Calculated properties

rVV10 predicts that MnGa4 (Im-3m) (remark: doubtful: it includes the strain energy of another functional's geometry) has an enthalpy of formation of -0.2 eV/atom.